Calculated properties

Within PBEsol, LiBaPdH₃ (No. 194) is found to have a mean electron mass of 0.40 electron masses.